First-principles data

Sn₃S₄ in C2/m, #12 | r2SCAN + SOC (remark: The undoped crystal's own electrons and holes change the coefficient by 10 μV/K or more up to 10¹⁸ per cm³ at 600 K and up to 10¹⁹ at 900 K, and the second set's often at heavier doping and lower temperature too. Those values, of which some even have their sign reversed, hang on the gap, and on giving electrons and holes the same relaxation time. r2SCAN usually makes a gap too narrow. HSE06 gives these bands a gap of 0.73 eV) | undoped Seebeck coefficient α at 300 K (scattering rate ∝ DOS) -448 μV K⁻¹ | undoped Seebeck coefficient α at 600 K (scattering rate ∝ DOS) -301 μV K⁻¹ | undoped Seebeck coefficient α at 900 K (scattering rate ∝ DOS) -218 μV K⁻¹